Computed values

crystal & case & theory & remark & result \\
\hline
amorphous Si3N4 with 4.3 NH2 and 4.3 NH per nm² & reaction N-H* + AlMe2(OiPr) → N-AlMe2* + iPrOH (AlMe2(OiPr) = isopropoxodimethylaluminium), 1.16 nm² cell, gas at 10 Pa & transition-state theory on ωB97M-V//r2SCAN+rVV10 & r2SCAN+rVV10 missed its lab check on sticking probabilities; a lower path may exist; its edge-sharing tetrahedra may be unusually reactive; one patch of a glass that a learned potential made; the slab has a lower form & log10 of the net turnover frequency in s⁻¹ at 150 °C, neglecting competing reactions 3.2; log10 of the net turnover frequency in s⁻¹ at 250 °C, neglecting competing reactions 4.3; log10 of the net turnover frequency in s⁻¹ at 350 °C, neglecting competing reactions 4.3; log10 of the net turnover frequency in s⁻¹ at 450 °C, neglecting competing reactions 4.1 \\
W(110) (clean surface) & reaction Mo(C6H6)2 → C12H11Mo* + H* (by C-H scission) at a full inhibitor layer of aniline (bound by aniline → C6H6N* + ½ H2; 2.0 per nm²), less one molecule per cell,, 1.48 nm² surface unit cell, gas-phase pressure of 10 Pa & transition-state theory on r2SCAN+rVV10 & not checked against measurements; a structure isn't fully relaxed; an unconfirmed saddle; with estimated vibrations & log10 of the net turnover frequency in s⁻¹ at 150 °C, neglecting competing reactions 4.2; log10 of the net turnover frequency in s⁻¹ at 250 °C, neglecting competing reactions 4.2; log10 of the net turnover frequency in s⁻¹ at 350 °C, neglecting competing reactions 4.1 \\
amorphous SiO2 with 4.1 OH per nm² & reaction O-H* + HfCpCl3 → O-HfCl3* + CpH (HfCpCl3 = trichloro(cyclopentadienyl)hafnium) at a full inhibitor layer of (dimethylamino)trimethylsilane (bound by SiMe3(NMe2) + H* → SiC3H9* + C2H7N; 2.8 per nm²), 1.45 nm² cell, gas at 10 Pa & transition-state theory on HSE06-D3(BJ)//r2SCAN+rVV10 & not checked against measurements; a higher saddle may lie on the way; one patch of a glass that a learned potential made; the slab has a lower form; with estimated vibrations & log10 of the net turnover frequency in s⁻¹ at 150 °C, neglecting competing reactions -30.9; log10 of the net turnover frequency in s⁻¹ at 250 °C, neglecting competing reactions -25.5; log10 of the net turnover frequency in s⁻¹ at 350 °C, neglecting competing reactions -21.8 \\
amorphous HfO2 surface with an OH density of 6.7 nm⁻² & reaction O-H* + PCl3 → O-PCl2* + HCl, 1.19 nm² surface unit cell, gas-phase pressure of 10 Pa & transition-state theory on HSE06-D3(BJ)//r2SCAN+rVV10 & r2SCAN+rVV10 missed its lab check on sticking probabilities; one patch of a glass that a learned potential made; other bonds change too; the adsorbed product is no minimum; with estimated vibrations & log10 of the net turnover frequency in s⁻¹ at 150 °C, neglecting competing reactions 1.5; log10 of the net turnover frequency in s⁻¹ at 250 °C, neglecting competing reactions 1.0; log10 of the net turnover frequency in s⁻¹ at 350 °C, neglecting competing reactions 0.6; log10 of the net turnover frequency in s⁻¹ at 450 °C, neglecting competing reactions 0.3 \\
Ru(0001) (clean surface) & reaction Hf(NEtMe)4 → C12H31HfN4* + H* (by C-H scission; Hf(NEtMe)4 = tetrakis(ethylmethylamido)hafnium) at a full inhibitor layer of acetylacetone (enol) (bound by Hacac → C5H7O2* + ½ H2; 2.5 per nm²), 1.57 nm² surface unit cell, gas-phase pressure of 10 Pa & transition-state theory on optB88-vdW//r2SCAN+rVV10 & not checked against measurements; a product has no bond to the surface, and might desorb; an unconfirmed saddle; assumes that the H is carried off; the inhibitors move aside, over an unknown barrier; with estimated vibrations & log10 of the net turnover frequency in s⁻¹ at 150 °C, neglecting competing reactions -10.0; log10 of the net turnover frequency in s⁻¹ at 250 °C, neglecting competing reactions -9.3; log10 of the net turnover frequency in s⁻¹ at 350 °C, neglecting competing reactions -8.9 \\
amorphous Al2O3 surface with an OH density of 7.2 nm⁻² & reaction O-H* + WF6 → O-WF5* + HF at a full inhibitor layer of acetic acid (bound by AcOH + OH* → C2H3O2* + H2O; 5.4 per nm²), less one molecule per cell,, 1.11 nm² surface unit cell, gas-phase pressure of 10 Pa & transition-state theory on r2SCAN+rVV10 & not checked against measurements; one patch of a glass that a learned potential made; the reference layer relaxed to a lower form; the slab has a lower form; with estimated vibrations & log10 of the net turnover frequency in s⁻¹ at 250 °C, neglecting competing reactions -11.7; log10 of the net turnover frequency in s⁻¹ at 400 °C, neglecting competing reactions -9.3; log10 of the net turnover frequency in s⁻¹ at 550 °C, neglecting competing reactions -7.7 \\
Cu(111) (clean surface) & reaction Hf(NMe2)4 → C8H23HfN4* + H* (by C-H scission; Hf(NMe2)4 = tetrakis(dimethylamido)hafnium) at a full inhibitor layer of hexanethiol (bound by HexSH → C6H13S* + ½ H2; 6.1 per nm²), less one molecule per cell,, 1.48 nm² surface unit cell, gas-phase pressure of 10 Pa & transition-state theory on rev-vdW-DF2//r2SCAN+rVV10 & not checked against measurements; a structure isn't fully relaxed; a surface atom is drawn up, over an unknown barrier; from a constrained structure, not a true saddle; includes a rearrangement of the surface; the final products' energy is unknown; the inhibitors move aside, over an unknown barrier; with estimated vibrations & log10 of the net turnover frequency in s⁻¹ at 150 °C, neglecting competing reactions -37.5; log10 of the net turnover frequency in s⁻¹ at 250 °C, neglecting competing reactions -31.4; log10 of the net turnover frequency in s⁻¹ at 350 °C, neglecting competing reactions -27.2 \\
pristine (100) surface of TiN & reaction [C6H4N3]* + MoO2Cl2 → Cl* + [C6H4N3]MoO2Cl* at a full inhibitor layer of benzotriazole (bound by benzotriazole → C6H4N3* + ½ H2; 5.0 per nm²), less one molecule per cell,, 1.78 nm² surface unit cell, gas-phase pressure of 10 Pa & transition-state theory on optB88-vdW//r2SCAN+rVV10 & not checked against measurements; an unconfirmed saddle; its electronic state is in doubt; the product can fall back, so it assumes a further step that takes 1 s; with estimated vibrations & log10 of the net turnover frequency in s⁻¹ at 250 °C, neglecting competing reactions -15.0; log10 of the net turnover frequency in s⁻¹ at 400 °C, neglecting competing reactions -15.0; log10 of the net turnover frequency in s⁻¹ at 550 °C, neglecting competing reactions -15.0 \\